Calculated properties

Crystal; Symmetry; Case; Functional; Remark; Result
HfZrO4; Pc; Sc on Hf's site next to Sr on Hf's site, an ordered alloy; r2SCAN meta-GGA; "the host may rearrange around Sc_Hf–Sr_Hf(+2); the host may rearrange around Sc_Hf–Sr_Hf(+1)"; transition level ε(+2/+1) measured from the VBM -0.22 eV
monoclinic Bi₄Ti₃O₁₂; Pc; V_Ti center, at (0.58, 0.25, 0.36) on Wyckoff site 2a, growth optimized to form this defect; r2SCAN with HSE06 band edges; -; ΔHf (EF = E_VBM + Eg/2) 1.65 eV
monoclinic Y₄GeTe₄; C2/m; Yᵢ center; HSE06 hybrid DFT; further charges may be stable; "transition level ε(+3/+2) measured from the VBM 0.10 eV; transition level ε(+3/+2) measured down from the CBM 0.07 eV; transition level ε(+2/+1) measured from the VBM 0.14 eV; transition level ε(+2/+1) measured down from the CBM 0.03 eV; transition level ε(+1/0) measured from the VBM 0.17 eV; transition level ε(+1/0) measured down from the CBM 0.00 eV"
rhombohedral Te₄O₉; R3̄; S_O center, Wyckoff position 18f (0.03, 0.18, 0.9), chemical potentials set by the host's decomposition products; r2SCAN+rVV10 with HSE06 band edges; further charges may be stable; "formation energy E_f of the defect with charge +4 for a Fermi level at the top of the valence band 0.29 eV; formation energy E_f of the defect with charge +3 for a Fermi level at the top of the valence band 1.84 eV; formation energy E_f of the defect with charge +2 for a Fermi level at the top of the valence band 3.10 eV; formation energy E_f of the defect with charge +1 for a Fermi level at the top of the valence band 4.36 eV; formation energy E_f of the defect with charge 0 for a Fermi level at the top of the valence band 5.52 eV"
LuNi0.75Mn0.25O3; Pnma; random alloy; r2SCAN+U; -; "mean Ni–O NN distance 1.98 Å; mean Mn–O NN distance 1.92 Å"
orthorhombic Sr₂TaN₃; Cmc2₁; W_Ta center, in the growth environment that most promotes this defect; r2SCAN with HSE06 band edges; further charges may be stable; "formation energy E_f of the defect with charge +1 for a Fermi level at the top of the valence band -1.73 eV; formation energy E_f of the defect with charge 0 for a Fermi level at the top of the valence band 0.92 eV; formation energy E_f of the defect with charge -1 for a Fermi level at the top of the valence band 4.50 eV"
trigonal BaZnO₂; P3₁21; La_Ba center; HSE06 hybrid DFT; -; "transition level ε(+1/0) measured from the VBM 3.91 eV; transition level ε(+1/0) measured down from the CBM 0.03 eV"
FeTi3S6; P-31c; (11-20) surface, ending in S (out of 3 S) over 2 S (out of 3 S), FeTi3, 3 S, 3 S and FeTi3; r2SCAN meta-GGA; -; local magnetic moment of the topmost Fe atoms 3.03 Bohr magnetons
cubic V₃Sn; Pm3̄n; (111) face, outermost layer half a layer of V, subsurface Sn; r2SCAN meta-GGA; -; isotropic surface stress f (tensile positive) 1.4 N/m
4H-SiC; P6₃mc; nearest-neighbor Fᵢ–Mg_Si pair; HSE06 hybrid DFT; -; "total magnetization for charge state q = 0 1 Bohr magnetons; total magnetization for charge state q = -1 0 Bohr magnetons; total magnetization for charge state q = -3 0 Bohr magnetons"
triclinic BaY₂Si₂O₇F₂; P1̄; O_F center, Wyck. 2i, x/a = 0.35, y/b = 0.48, z/c = 0.07; HSE06 hybrid DFT; further charges may be stable; "transition level ε(0/-1) measured from the VBM 1.94 eV; transition level ε(0/-1) measured down from the CBM 4.99 eV"
orthorhombic CaZnO₂; Pna2₁; Znᵢ center, in the growth environment that most promotes this defect; r2SCAN with HSE06 band edges; -; "formation energy E_f of the defect with charge +2 for a Fermi level at the top of the valence band -2.95 eV; formation energy E_f of the defect with charge 0 for a Fermi level at the top of the valence band 3.11 eV"
orthorhombic MoPt₂Si₃; Pmc2₁; (001) face, outermost layer Si, subsurface MoPt₂; r2SCAN meta-GGA; -; work function φ 4.91 eV
monoclinic V₃Se₄; C2/m; (201̄) face, outermost layer Se, subsurface VSe; r2SCAN meta-GGA; -; local magnetic moment of the topmost V atoms 1.72 Bohr magnetons
trigonal Y₆MnSi₂S₁₄; P3; (101̄0) face, outermost layer half a layer of Mn, subsurface S, from the bulk band edges; r2SCAN meta-GGA; -; IP 4.83 eV
orthorhombic ordered InSe₀.₇₅S₀.₂₅; Pmn2₁; -; HSE06 hybrid DFT; -; theoretical monolayer band gap 1.89 eV
NH4In(HPO3)2; P63mc; (10-10) surface, ending in O over HP (out of NH2InP), 2 O, 2 H, NHIn (out of NH2InP), O, 2 O, H and H2P2; r2SCAN+rVV10; -; "occupied surface-state level above the bulk VBM 1.89 eV; offset of the empty surface band minimum below the bulk CBM 0.45 eV; isotropic surface stress f (tensile positive) 0.9 N/m"
Ba3NF3; P21/m; (10-1) surface, ending in F over F and Ba; r2SCAN meta-GGA; -; surface energy per unit area 0.26 J m⁻²
orthorhombic BaPtAs₂; Cmcm; (001) face, outermost layer BaPtAs₂, subsurface BaPtAs₂; r2SCAN meta-GGA; -; "outward displacement of the outermost Ba atoms relative to the slab centre 0.07 Å; outward displacement of the outermost Pt atoms relative to the slab centre -0.27 Å"
hexagonal HfCrC; P6̄2m; (101̄0) face, outermost layer Hf, subsurface C; r2SCAN meta-GGA; -; surface energy per unit area 2.17 J m⁻²
hexagonal NdAuSb; P6₃/mmc; (101̄0) face, outermost layer AuSb, subsurface 2 Nd; r2SCAN meta-GGA; -; surface energy per unit area 0.97 J m⁻²
monoclinic SrHfV₂O₈; C2/m; (112̄) face, outermost layer O, subsurface O, from the bulk band edges; HSE06 hybrid DFT; -; IP 8.70 eV
Hf3TaC4; R-3m; (0001) surface, ending in half a plane of Ta over C; r2SCAN meta-GGA; -; surface energy per unit area 4.36 J m⁻²
tetragonal ZnGeAs₂; P4̄m2; V_As× center, under arsenic-rich conditions; r2SCAN meta-GGA; -; formation enthalpy 2.03 eV